First-principles data

Boltzmann equation in r2SCAN+U+rVV10 run on V2Te2O7F2 (P-1) (remark: without scattering by spins) finished: smallest eigenvalue of the κ_lat tensor (r2SCAN+U+vdW, T = 300 K) = 1.11 W/m-K, κ_lat anisotropy ratio (max/min) at room temperature from BTE calculations using r2SCAN with a Hubbard U correction = 2.57, r2SCAN+U BTE lattice thermal conductivity κ_lat at room temperature, averaged over x, y and z = 2.14 W/m-K